## gas-phase protolysis Co(tmeda)Cl2 + (CH3)2NNH2 → Co(CH3N(CH3)NH)(tmeda)Cl + HCl, tmeda: tetramethylethylenediamine
collision-limit rate theory on PBE0-D3(BJ)//ωB97X-D3(BJ) results
remark: the same calculation in ωB97M-V missed its lab check on rates; no saddle was found, and the real rate may be far lower
log10 of an upper bound on the rate constant in cm³ molecule⁻¹ s⁻¹ (100 °C, high-pressure limit): -27.4
log10 of an upper bound on the rate constant in cm³ molecule⁻¹ s⁻¹ (200 °C, high-pressure limit): -24.0
log10 of an upper bound on the rate constant in cm³ molecule⁻¹ s⁻¹ (300 °C, high-pressure limit): -21.8
log10 of an upper bound on the rate constant in cm³ molecule⁻¹ s⁻¹ (400 °C, high-pressure limit): -20.2

## amorphous indium gallium oxide with an atomic In:Ga ratio of 3:1, O atom (bonded to 4 In at 2.09 to 2.26 Å), quenched structure 5, no defects
HSE06 on r²SCAN geometries results
remark: such values missed their lab check; a learned potential made the glass
quadrupole coupling C_Q of ¹⁷O: -1.77 MHz

## hydroxylated MgO(111), with 13.1 bridging OH per nm², band of the C-H stretch of CH3 bonded to N (mixed with the antisymmetric C-H stretch of CH3 bonded to N; the 2nd highest in wavenumber of 3 such; 5 modes per cell) at the reacting site after the step O-H* + Hf(NMe2)4 → O-Hf(NMe2)3* + HNMe2, 0.9 nm² cell
PBEsol results
remark: such values missed their lab check in r2SCAN+rVV10; the product may have lower forms
harmonic wavenumber (intensity-weighted mean): 2867 cm-1

## elementary step Mo((CH3)3CN)2Cl2* → Mo((CH3)3CN)Cl2* + (CH3)3CN* on an O-precovered (11.4 nm⁻²) Mo(110) slab, 1.75 nm² surface supercell
optB88-vdW//rev-vdW-DF2 results
remark: the same calculation in rev-vdW-DF2 missed its lab check on clean surfaces' barriers; the layer has a lower arrangement that the search missed; the layer rearranges into a higher form than its reference, and a lower one may exist; the clean surface was searched harder than the layer
energy of the transition state less that on the clean surface, both relative to the gas: 3.87 eV

## amorphous indium gallium oxide with an atomic In:Ga ratio of 1:1, Ga atom (bonded to 5 O at 1.86 to 2.08 Å), quenched structure 8, no defects
HSE06 on r²SCAN geometries results
remark: such values missed their lab check; a learned potential made the glass
quadrupole coupling C_Q of ⁷¹Ga: -20.5 MHz

## perovskite BaTiO3 with 1 Sr for Ba and 1 Zr for Ti in 8 formula units, one quasi-random cell, stress-free, space group R3m, pseudocubic axes a ≤ b ≤ c, single domain at 0 K and fixed strain
LDA results
remark: the same calculation in r2SCAN+rVV10 missed its lab check; the cell is polar, so this may be a frozen ferroelectric's response
mean static permittivity: 60.0
static permittivity along a: 60.0
static permittivity along b: 60.0
static permittivity along c: 60.0

## aqueous-phase scission of the zirconium–oxygen bond in Zr(OH)3-OZr(OH)3 (a molecular model for ZrO2) by the HF2⁻ ion, 4 additional explicit H₂O, etchant at 1 mol L⁻¹, path starting with binding of the new group at the metal center
LC-ωPBE-D3(BJ)/SMD//B3LYP-D4 results
remark: this method missed its lab check; the metal has fewer neighbors than in many solids, so may react far more easily than its film; the metal may hold too few waters; ωB97M-V's barriers on metals are below measured ones; forms with a further bridge, which can be much lower, were left out
Gibbs energy barrier at 25 °C (largest rise from the reactants or any minimum reached first): 58.4 kJ/mol
log10 of the Eyring rate per bond in s⁻¹ (25 °C, 1 mol/L of etchant): 2.6

## hydroxylated α-Al2O3(0001), with 15.3 bridging OH per nm², band of the Hf-O stretch of O bonded to C and Hf (mixed with the motion of the slab's own bonds; skeletal bend at Al bonded to six O; 2 modes per cell) at the reacting site after the step O-H* + Hf(OMe)4 → O-Hf(OMe)3* + MeOH, 1.4 nm² cell
rev-vdW-DF2 results
remark: the product may have lower forms
mean length of the stretching bonds: 2.009 Å

## bare (100) face of Si with tilted dimers in p(2×2) periodicity, one impact of a neutral 25 eV N atom, normal impact, in-plane distance from the aim point 1.79 Å for outermost-layer Si and 0.84 Å for Si at depth 1.4 Å, sample at 0 K, depths referenced to the topmost host atom, negative outward
r²SCAN molecular dynamics results
remark: one trajectory, not a mean
depth of the projectile (at 0.5 fs): -2.96 Å
depth of the projectile (at 3.9 fs): -2.33 Å
depth of the projectile (at 7.3 fs): -1.70 Å
depth of the projectile (at 10.6 fs): -1.07 Å
depth of the projectile (at 13.9 fs): -0.44 Å
depth of the projectile (at 17.1 fs): 0.19 Å

## free-standing (010) slab of polar orthorhombic (Pca21) Hf0.5Zr0.5O2 with 6 cation layers, P ∥ c, alternating Hf/Zr planes, 2 NH3(ads)/27 Å² on each face
one-shot HSE06 on r²SCAN+rVV10 orbitals and geometries results
remark: not checked against measurements; the bare film is only metastable
energy change from the bare film (per NH3 taken up, negative if favorable): -1.024 eV

## the reaction Ni(Me-amd)2* → Ni(CH3NC(CH3)NCH2)(Me-amd)* + H* on Ni/Si-terminated NiSi(111) precovered with 3.9 I per nm², 1.54 nm² cell, Me-amd: N,N'-dimethylacetamidinate
r²SCAN+rVV10//rev-vdW-DF2 results
remark: the same calculation in rev-vdW-DF2 missed its lab check on clean surfaces' barriers; the barrier may be far too high, as the path may not begin at the reactant's lowest pose; the layer rearranges into a higher form than its reference, and a lower one may exist
energy of the transition state relative to the gas-phase reactant: -2.73 eV
energy of the transition state less that on the clean surface, both relative to the gas: 1.13 eV

## cubic W in Im-3m, cubic, Hf randomly substituted for W, mean over directions with stationary atoms, 3.0 defects for every 100 sites of the host lattice
r²SCAN + Kubo-Greenwood on PBEsol geometries results
remark: the extrapolation to zero broadening is over 20% unsure; spin-orbit coupling, which is left out, would probably raise it
residual resistivity: 4.2 μΩ cm
residual resistivity per defect concentration: 1.4 μΩ cm per % of sites

## gas-phase reaction CH3CH2N(CH3)CH3 → CH3CH2NCH3 + CH3
ωB97M(2)//PBE0-D3(BJ) results
remark: not checked against measurements
reaction enthalpy at 298 K: 329.9 kJ/mol

## amorphous Ga-Zn oxide (Ga:Zn = 1:1), Ga atom (bonded to 4 O; 3.52 Å from the defect) at interstitial H (charge +1; as a hydroxyl; nearest metals Ga at 2.4 Å, Ga at 2.5 Å, Zn at 2.8 Å, Zn at 2.8 Å and Ga at 3.0 Å)
r2SCAN results
remark: not checked against measurements; a learned potential made the glass; without the cell's charged background, about 0.2 eV higher per unit of positive charge; with the core hole its sign may differ
initial-state Ga 1s binding-energy shift (relative to its element's mean in the defect-free film): -0.05 eV
initial-state Ga 1s binding-energy shift (relative to the same atom without the defect): 0.06 eV

## Si0.5Ge0.5(100)-(2×1) slab with every dimer atom bonded to a single Cl, etch step H(g) → H (on its neighbour Si), with the surface's Si-Si parted (the first reaction of H• near the Si-Si back bond of (*GeCl)(*Si)2SiCl), near the site: one Si atom starts bonded to Si at 2.36, Si at 2.36, Si at 2.39, Ge at 2.41 Å, 1.22 nm² cell
r²SCAN+rVV10 results
remark: one random arrangement of the alloy; the saddle may be that of another motion
zero-point correction to the activation barrier (from the adsorbed state): 0.01 eV
zero-point correction to the transition-state energy (relative to the separated reactants): 0.04 eV

## Rh(CO)2 adsorbed on the Rh(100) surface
rev-vdW-DF2 results
net Bader charge on the adsorbate: -0.33 e
work function change on adsorption (one adsorbate per 1.16 nm²): 0.30 eV
highest harmonic wavenumber of the adsorbate: 1836 cm-1